Relaxed structures from a DFT study of Co on Ge's site at the perfect screw dislocation in Ge (Fd-3m)

They can include metastable forms and reference structures, such as a clean host or a free molecule. Learned potentials proposed many of the starting structures, and made any amorphous part.

The defect in the dipole's cell (CoGe575, net moment 0.8 μB), relaxed in r2SCAN:
576
Lattice="21.2816 -19.7002 2.0054 20.7081 19.7002 -2.014 0 0 16.0607" pbc="T T T"
Ge 30.177 10.244 -1.003
Ge 27.845 9.463 -0.778
Ge 13.865 6.91 -0.665
Ge 13.868 9.371 -0.734
Ge 25.532 6.184 -0.571
Ge 16.187 10.209 -0.588
Ge 23.177 10.283 -0.572
Ge 16.182 12.671 -0.552
Ge 25.488 13.586 -0.609
Ge 18.555 6.139 -0.495
Ge 20.871 6.981 -0.486
Ge 20.858 9.443 -0.529
Ge 23.166 12.746 -0.516
Ge 18.497 13.509 -0.473
Ge 18.589 3.68 -0.348
Ge 18.47 15.969 -0.33
Ge 20.776 16.822 -0.309
Ge 14.189 -0.472 0.048
Ge 33.63 0.286 0.038
Ge 16.448 0.38 -0.036
Ge 40.791 0.403 0.01
Ge 20.703 19.279 -0.046
Ge 5.832 0.473 0.088
Ge 30.302 0.338 0.307
Ge 25.766 -3.664 0.399
Ge 14.115 -2.938 0.375
Ge 5.712 2.923 0.376
Ge 36.062 3.626 0.422
Ge 28.09 -2.827 0.537
Ge 33.75 2.757 0.582
Ge 8.045 3.677 0.629
Ge 11.835 -3.876 0.67
Ge 8.046 6.158 0.729
Ge 11.827 -6.297 0.75
Ge 30.474 -6.938 0.853
Ge 31.361 6.956 0.878
Ge 10.36 9.434 0.998
Ge 31.359 9.42 0.954
Ge 9.473 -6.993 1.085
Ge 10.36 6.964 1.083
Ge 32.773 -6.085 1.19
Ge 32.741 -3.574 1.231
Ge 29.03 3.77 1.235
Ge 29.02 6.212 1.182
Ge 12.692 10.223 1.217
Ge 26.681 10.281 1.278
Ge 26.675 12.752 1.345
Ge 7.061 -2.776 1.441
Ge 12.751 2.801 1.401
Ge 15.05 6.11 1.39
Ge 24.364 7.005 1.447
Ge 17.361 9.404 1.436
Ge 24.352 9.467 1.416
Ge 15.007 13.494 1.441
Ge 15.07 3.647 1.545
Ge 22.046 6.167 1.529
Ge 17.371 6.943 1.486
Ge 19.678 10.243 1.479
Ge 19.666 12.703 1.528
Ge 21.98 13.545 1.516
Ge 4.747 -3.643 1.565
Ge 35.089 -2.914 1.595
Ge 26.73 2.903 1.57
Ge 10.751 -0.567 1.678
Ge 19.766 2.858 1.694
Ge 22.074 3.705 1.667
Ge 21.946 16.004 1.668
Ge 34.992 -0.46 1.93
Ge 26.696 0.443 1.897
Ge 17.544 -0.45 2.032
Ge 24.422 -0.4 1.976
Ge 2.28 0.438 1.993
Ge 12.969 0.372 1.964
Ge 19.848 0.402 1.975
Ge 37.308 0.385 2.014
Ge 6.968 -0.34 2.119
Ge 20.032 -16.841 2.285
Ge 22.339 -15.985 2.302
Ge 22.248 -3.694 2.297
Ge 17.597 -2.91 2.277
Ge 24.558 -2.845 2.338
Ge 22.321 -13.525 2.438
Ge 19.962 -6.997 2.44
Ge 22.278 -6.154 2.447
Ge 15.289 -3.754 2.384
Ge 37.259 2.833 2.374
Ge 4.54 3.741 2.39
Ge 17.656 -12.766 2.486
Ge 24.635 -12.682 2.512
Ge 17.651 -10.302 2.534
Ge 24.638 -10.22 2.544
Ge 19.969 -9.459 2.488
Ge 15.302 -6.213 2.527
Ge 15.334 -13.605 2.581
Ge 26.966 -6.915 2.615
Ge 10.623 -2.893 2.617
Ge 12.986 -9.503 2.74
Ge 26.955 -9.373 2.682
Ge 12.988 -7.05 2.744
Ge 29.33 -3.642 2.679
Ge 32.55 3.652 2.683
Ge 29.304 -6.114 2.805
Ge 9.198 3.01 2.763
Ge 32.547 6.117 2.82
Ge 30.138 0.568 2.941
Ge 9.098 0.599 3.05
Ge 30.178 10.258 3.017
Ge 33.969 -7.014 3.202
Ge 8.299 -6.133 3.164
Ge 30.203 2.98 3.204
Ge 11.547 6.121 3.162
Ge 8.312 -3.657 3.285
Ge 31.649 -2.868 3.334
Ge 11.55 3.648 3.31
Ge 27.861 6.986 3.256
Ge 13.86 9.411 3.28
Ge 27.852 9.455 3.256
Ge 25.533 6.19 3.449
Ge 13.87 6.942 3.351
Ge 16.187 10.219 3.426
Ge 23.173 10.275 3.44
Ge 25.483 13.574 3.393
Ge 18.547 6.132 3.517
Ge 20.865 6.974 3.525
Ge 20.854 9.436 3.484
Ge 16.175 12.679 3.462
Ge 23.163 12.737 3.495
Ge 18.491 13.518 3.543
Ge 36.274 -3.747 3.59
Ge 3.541 -2.838 3.634
Ge 16.263 2.821 3.613
Ge 25.557 3.731 3.574
Ge 38.582 -2.908 3.7
Ge 23.248 2.889 3.694
Ge 18.577 3.67 3.662
Ge 18.464 15.979 3.69
Ge 20.77 16.826 3.712
Ge 28 -0.341 3.876
Ge 38.533 -0.45 3.963
Ge 3.371 -0.394 3.992
Ge 21.021 -0.42 4.008
Ge 16.309 0.373 3.986
Ge 23.311 0.434 3.97
Ge 40.832 0.402 4.006
Ge 20.687 19.28 4.006
Ge 13.989 -0.488 4.098
Ge 33.979 0.373 4.063
Ge 5.63 0.459 4.07
Ge 23.517 -16.808 4.283
Ge 18.862 -16.024 4.33
Ge 18.77 -3.728 4.301
Ge 21.078 -2.876 4.273
Ge 31.764 -0.567 4.343
Ge 18.794 -6.188 4.441
Ge 25.756 -3.638 4.414
Ge 14.112 -2.938 4.389
Ge 5.708 2.922 4.394
Ge 36.066 3.646 4.445
Ge 18.837 -13.563 4.471
Ge 25.807 -13.501 4.522
Ge 21.152 -12.718 4.457
Ge 21.146 -10.256 4.498
Ge 23.464 -9.414 4.537
Ge 16.479 -7.027 4.521
Ge 23.46 -6.951 4.481
Ge 28.073 -2.78 4.529
Ge 14.168 -12.785 4.637
Ge 16.483 -9.488 4.558
Ge 25.78 -6.106 4.576
Ge 11.778 -3.689 4.646
Ge 33.748 2.802 4.595
Ge 28.128 -12.683 4.694
Ge 14.167 -10.329 4.7
Ge 28.131 -10.226 4.706
Ge 7.988 3.861 4.685
Ge 11.782 -6.17 4.752
Ge 7.999 6.281 4.762
Ge 30.469 -6.981 4.882
Ge 31.359 6.953 4.891
Ge 30.46 -9.442 4.958
Ge 10.363 9.431 5.02
Ge 31.358 9.418 4.966
Ge 9.466 -6.973 5.111
Ge 10.354 6.97 5.095
Ge 32.824 -6.291 5.215
Ge 29.043 6.147 5.233
Ge 32.832 -3.871 5.285
Ge 29.047 3.672 5.323
Ge 12.694 10.21 5.271
Ge 26.666 10.3 5.286
Ge 7.071 -2.817 5.423
Ge 12.761 2.764 5.448
Ge 15.046 6.1 5.403
Ge 17.359 9.402 5.449
Ge 24.347 9.467 5.431
Ge 26.66 12.76 5.361
Ge 22.039 6.169 5.541
Ge 17.369 6.938 5.501
Ge 24.355 7.006 5.461
Ge 19.68 10.242 5.493
Ge 19.668 12.706 5.54
Ge 15.012 13.486 5.469
Ge 21.986 13.548 5.53
Ge 4.752 -3.664 5.567
Ge 35.109 -2.939 5.608
Ge 26.717 2.914 5.594
Ge 15.078 3.629 5.565
Ge 9.064 0.552 5.694
Ge 19.758 2.859 5.703
Ge 22.066 3.709 5.676
Ge 21.954 16.011 5.68
Ge 26.833 0.463 5.885
Ge 17.541 -0.454 5.995
Ge 35.183 -0.478 5.974
Ge 6.847 -0.389 5.985
Ge 24.515 -0.389 5.994
Ge 19.827 0.402 5.959
Ge 37.439 0.373 6.035
Ge 12.852 0.327 6.127
Ge 2.28 0.435 6.066
Ge 20.045 -16.843 6.298
Ge 22.35 -15.994 6.315
Ge 22.253 -3.686 6.317
Ge 17.59 -2.91 6.282
Ge 15.284 -3.758 6.402
Ge 24.565 -2.837 6.365
Ge 37.275 2.82 6.379
Ge 4.537 3.74 6.404
Ge 22.328 -13.533 6.453
Ge 17.66 -12.754 6.504
Ge 24.642 -12.69 6.527
Ge 19.972 -9.452 6.506
Ge 19.965 -6.991 6.46
Ge 15.303 -6.217 6.534
Ge 22.281 -6.147 6.465
Ge 15.343 -13.594 6.609
Ge 17.654 -10.293 6.552
Ge 24.635 -10.231 6.559
Ge 26.953 -6.949 6.623
Ge 9.197 2.877 6.632
Ge 12.981 -9.496 6.726
Ge 26.96 -9.415 6.69
Ge 12.98 -7.036 6.71
Ge 29.271 -3.663 6.664
Ge 32.511 3.634 6.722
Ge 29.276 -6.133 6.814
Ge 10.626 -3.021 6.779
Ge 32.526 6.109 6.837
Ge 31.721 -0.624 6.953
Ge 30.176 10.25 7.031
Ge 10.722 -0.611 7.063
Ge 8.279 -6.13 7.189
Ge 31.624 -3.034 7.211
Ge 11.527 6.112 7.173
Ge 27.839 7.027 7.242
Ge 33.976 -7.037 7.288
Ge 8.274 -3.66 7.334
Ge 30.193 2.872 7.349
Ge 11.51 3.638 7.296
Ge 13.867 9.371 7.302
Ge 27.84 9.477 7.251
Ge 13.865 6.91 7.367
Ge 16.186 10.208 7.443
Ge 25.489 13.582 7.42
Ge 18.556 6.139 7.535
Ge 25.526 6.193 7.459
Ge 20.873 6.98 7.544
Ge 20.858 9.442 7.501
Ge 23.178 10.281 7.457
Ge 16.18 12.67 7.483
Ge 23.166 12.745 7.514
Ge 36.273 -3.757 7.614
Ge 3.56 -2.843 7.641
Ge 16.283 2.83 7.638
Ge 25.541 3.735 7.596
Ge 18.495 13.51 7.56
Ge 38.576 -2.909 7.727
Ge 23.232 2.892 7.703
Ge 18.592 3.68 7.682
Ge 18.466 15.971 7.706
Ge 20.772 16.822 7.726
Ge 33.839 0.306 7.92
Ge 23.28 0.434 7.946
Ge 38.516 -0.457 8.038
Ge 3.506 -0.394 8.021
Ge 20.982 -0.42 8.003
Ge 27.845 -0.394 8.014
Ge 16.453 0.382 7.994
Ge 20.689 19.277 8.004
Ge 14.192 -0.471 8.078
Ge 40.798 0.401 8.052
Ge 5.827 0.47 8.123
Ge 23.512 -16.806 8.311
Ge 18.869 -16.023 8.341
Ge 18.759 -3.723 8.313
Ge 21.065 -2.875 8.285
Ge 30.057 0.554 8.287
Ge 25.754 -3.662 8.431
Ge 14.116 -2.936 8.406
Ge 5.71 2.921 8.409
Ge 36.066 3.618 8.444
Ge 18.842 -13.564 8.484
Ge 25.808 -13.501 8.548
Ge 21.154 -12.72 8.468
Ge 21.146 -10.261 8.512
Ge 16.469 -7.028 8.539
Ge 23.455 -6.959 8.497
Ge 18.784 -6.185 8.457
Ge 16.475 -9.489 8.575
Ge 23.462 -9.419 8.551
Ge 25.774 -6.125 8.589
Ge 28.072 -2.823 8.577
Ge 33.752 2.748 8.573
Ge 14.15 -12.776 8.654
Ge 14.149 -10.307 8.713
Ge 11.836 -3.874 8.7
Ge 8.043 3.674 8.662
Ge 28.121 -12.664 8.761
Ge 28.125 -10.211 8.752
Ge 11.828 -6.295 8.781
Ge 8.043 6.154 8.762
Ge 30.46 -6.972 8.894
Ge 31.356 6.963 8.915
Ge 30.461 -9.437 8.975
Ge 10.358 9.427 9.036
Ge 31.361 9.426 8.986
Ge 9.473 -6.988 9.117
Ge 10.358 6.958 9.118
Ge 32.779 -6.179 9.243
Ge 29.001 6.269 9.234
Ge 32.769 -3.711 9.334
Ge 28.995 3.85 9.304
Ge 12.691 10.208 9.265
Ge 26.681 10.283 9.314
Ge 12.752 2.801 9.432
Ge 15.05 6.111 9.423
Ge 24.353 9.468 9.449
Ge 26.676 12.753 9.378
Ge 7.062 -2.777 9.472
Ge 17.372 6.943 9.517
Ge 24.364 7.006 9.482
Ge 17.361 9.403 9.467
Ge 19.679 10.242 9.509
Ge 15.005 13.488 9.478
Ge 21.981 13.544 9.547
Ge 4.748 -3.647 9.595
Ge 35.093 -2.938 9.621
Ge 26.713 2.917 9.603
Ge 15.072 3.647 9.577
Ge 22.047 6.167 9.561
Ge 19.666 12.703 9.559
Ge 10.753 -0.566 9.707
Ge 19.767 2.858 9.727
Ge 22.076 3.705 9.702
Ge 21.946 16.003 9.699
Ge 26.631 0.456 9.929
Ge 34.944 -0.495 9.969
Ge 24.376 -0.396 10.011
Ge 2.269 0.435 10.035
Ge 12.972 0.372 9.994
Ge 19.85 0.403 10.012
Ge 37.267 0.363 10.047
Ge 17.546 -0.45 10.066
Ge 6.969 -0.341 10.15
Ge 20.035 -16.842 10.319
Ge 22.34 -15.987 10.335
Ge 22.24 -3.696 10.328
Ge 17.598 -2.909 10.309
Ge 15.29 -3.753 10.415
Ge 24.544 -2.842 10.368
Ge 37.246 2.815 10.404
Ge 4.537 3.74 10.423
Ge 22.32 -13.527 10.471
Ge 17.655 -12.768 10.515
Ge 24.633 -12.686 10.544
Ge 19.968 -9.461 10.519
Ge 19.959 -6.999 10.472
Ge 22.273 -6.155 10.479
Ge 15.335 -13.612 10.609
Ge 17.65 -10.304 10.566
Ge 24.634 -10.225 10.576
Ge 26.955 -6.925 10.645
Ge 15.303 -6.212 10.558
Ge 10.624 -2.892 10.647
Ge 26.949 -9.381 10.713
Ge 29.312 -3.66 10.706
Ge 32.55 3.624 10.707
Ge 12.987 -9.499 10.772
Ge 12.99 -7.047 10.776
Ge 29.287 -6.127 10.836
Ge 9.198 3.01 10.794
Ge 32.548 6.095 10.841
Ge 30.124 0.561 10.894
Ge 9.1 0.599 11.08
Ge 30.179 10.26 11.051
Ge 8.3 -6.132 11.196
Ge 30.198 2.97 11.214
Ge 11.548 6.119 11.196
Ge 33.969 -7.035 11.268
Ge 8.314 -3.656 11.316
Ge 31.62 -2.892 11.33
Ge 11.551 3.647 11.343
Ge 27.858 7.003 11.313
Ge 13.861 9.406 11.323
Ge 27.85 9.467 11.301
Ge 13.871 6.938 11.388
Ge 25.484 13.573 11.426
Ge 18.548 6.131 11.549
Ge 25.532 6.193 11.486
Ge 20.855 9.435 11.515
Ge 16.188 10.218 11.459
Ge 23.174 10.274 11.472
Ge 16.176 12.678 11.497
Ge 23.164 12.736 11.526
Ge 36.265 -3.754 11.629
Ge 16.265 2.821 11.644
Ge 25.559 3.734 11.617
Ge 20.866 6.974 11.557
Ge 18.492 13.517 11.574
Ge 38.57 -2.91 11.737
Ge 3.542 -2.841 11.665
Ge 23.25 2.891 11.732
Ge 18.579 3.67 11.694
Ge 18.462 15.979 11.722
Ge 20.768 16.826 11.742
Ge 27.984 -0.33 11.862
Ge 38.466 -0.456 12.024
Ge 3.374 -0.396 12.024
Ge 16.312 0.373 12.019
Ge 23.31 0.436 12.023
Ge 20.683 19.28 12.032
Ge 13.991 -0.487 12.13
Ge 21.021 -0.418 12.052
Ge 33.836 0.306 12.099
Ge 40.786 0.396 12.054
Ge 5.632 0.459 12.101
Ge 23.514 -16.809 12.318
Ge 18.77 -3.728 12.333
Ge 21.078 -2.876 12.307
Ge 18.851 -16.034 12.36
Ge 25.756 -3.633 12.435
Ge 14.113 -2.937 12.42
Ge 31.6 -0.647 12.4
Ge 5.709 2.923 12.425
Ge 18.831 -13.571 12.502
Ge 21.147 -12.722 12.488
Ge 21.144 -10.259 12.529
Ge 23.461 -6.95 12.512
Ge 18.793 -6.189 12.473
Ge 36.045 3.624 12.471
Ge 25.806 -13.502 12.554
Ge 16.481 -9.491 12.589
Ge 23.463 -9.413 12.568
Ge 16.479 -7.029 12.553
Ge 25.78 -6.1 12.606
Ge 28.067 -2.761 12.55
Ge 33.732 2.758 12.625
Ge 14.165 -12.793 12.664
Ge 28.126 -12.683 12.726
Ge 14.166 -10.336 12.73
Ge 28.13 -10.225 12.737
Ge 11.779 -3.688 12.677
Ge 7.989 3.863 12.716
Ge 11.782 -6.169 12.783
Ge 8.001 6.283 12.792
Ge 30.463 -6.977 12.915
Ge 31.367 6.939 12.919
Ge 30.456 -9.438 12.992
Ge 31.36 9.408 12.994
Ge 9.467 -6.972 13.143
Ge 10.355 6.975 13.126
Ge 10.364 9.437 13.05
Ge 32.804 -6.263 13.261
Ge 32.785 -3.836 13.33
Ge 29.058 6.119 13.267
Ge 12.691 10.226 13.305
Ge 26.665 10.304 13.327
Ge 29.081 3.631 13.362
Ge 15.048 6.095 13.435
Ge 26.659 12.763 13.397
Ge 7.072 -2.818 13.453
Ge 12.762 2.762 13.479
Ge 17.37 6.937 13.532
Ge 24.355 7.005 13.497
Ge 17.361 9.401 13.48
Ge 24.347 9.467 13.465
Ge 19.681 10.242 13.523
Ge 15.01 13.492 13.501
Ge 4.754 -3.665 13.597
Ge 35.08 -2.953 13.636
Ge 26.738 2.907 13.628
Ge 15.079 3.626 13.596
Ge 22.039 6.169 13.575
Ge 19.67 12.705 13.57
Ge 21.988 13.548 13.559
Ge 9.067 0.552 13.723
Ge 19.759 2.859 13.737
Ge 22.067 3.709 13.712
Ge 21.957 16.011 13.709
Ge 26.892 0.459 13.928
Ge 17.542 -0.455 14.03
Ge 6.852 -0.389 14.014
Ge 24.556 -0.386 14.035
Ge 19.827 0.402 13.998
Ge 35.006 -0.511 14.063
Ge 2.278 0.436 14.093
Ge 37.312 0.351 14.1
Ge 12.851 0.326 14.158
Ge 20.032 -16.847 14.331
Ge 22.342 -15.995 14.347
Ge 22.26 -3.684 14.349
Ge 17.59 -2.911 14.315
Ge 15.284 -3.759 14.434
Ge 24.575 -2.836 14.395
Ge 37.246 2.807 14.416
Ge 4.538 3.745 14.434
Ge 22.327 -13.531 14.484
Ge 17.652 -12.764 14.533
Ge 19.969 -9.455 14.537
Ge 19.965 -6.993 14.491
Ge 22.282 -6.146 14.496
Ge 15.334 -13.61 14.635
Ge 24.644 -12.683 14.558
Ge 17.651 -10.3 14.582
Ge 24.644 -10.218 14.59
Ge 15.302 -6.219 14.564
Ge 26.972 -9.39 14.72
Ge 12.98 -7.038 14.739
Ge 26.978 -6.914 14.652
Ge 29.331 -3.57 14.668
Ge 9.199 2.877 14.661
Ge 12.981 -9.5 14.755
Ge 29.306 -6.066 14.841
Ge 10.625 -3.021 14.81
Co 31.815 -0.376 14.839
Ge 32.538 3.626 14.754
Ge 32.536 6.1 14.868
Ge 10.722 -0.611 15.094
Ge 8.279 -6.13 15.221
Ge 31.641 -2.65 15.154
Ge 11.528 6.113 15.202
Ge 33.967 -7.013 15.32
Ge 30.27 2.736 15.342
Ge 11.51 3.639 15.326
Ge 27.85 7.007 15.269
Ge 8.274 -3.659 15.365
Ge 36.262 -3.75 15.643
Ge 25.553 3.726 15.627
Ge 3.562 -2.842 15.67
Ge 16.282 2.828 15.669
Ge 23.241 2.89 15.735
Ge 38.569 -2.911 15.758
Ge 3.513 -0.392 16.044
Ge 20.997 -0.419 16.036
Ge 23.305 0.431 15.98
Ge 38.503 -0.457 16.052
Ge 27.968 -0.394 16.059
Ge 23.512 -16.804 16.34
Ge 18.763 -3.722 16.344
Ge 21.071 -2.875 16.316
Ge 18.849 -16.036 16.372
Ge 18.832 -13.573 16.513
Ge 21.148 -12.725 16.498
Ge 21.145 -10.264 16.541
Ge 23.46 -6.959 16.526
Ge 18.786 -6.184 16.487
Ge 25.812 -13.495 16.577
Ge 16.476 -9.489 16.605
Ge 23.463 -9.419 16.581
Ge 16.47 -7.028 16.569
Ge 25.781 -6.123 16.619
Ge 14.153 -12.777 16.682
Ge 14.15 -10.309 16.742
Ge 28.125 -12.653 16.789
Ge 28.134 -10.196 16.78
Ge 30.469 -9.413 17.002
